Simulation summary

## OH-terminated m-HfO₂(1̄11) (terminal OH: 2.3 nm⁻², bridging OH: 2.3 nm⁻²), surface Hf atom (bonded to 6 O, and to F of the adsorbate; 1.6 Å below the adsorbate-free surface's top heavy atom) beside intact adsorbed CF2, adsorbed at a surface density of 0.76 × 10¹⁴ per cm²
r²SCAN on r²SCAN+rVV10 geometries results
remark: at best metastable, as a reacted form is lower; a bond of the surface opens
ground-state q_Bader(Hf): 2.67 e
Bader charge on Hf in the core-hole state, including the charge of the hole: 2.80 e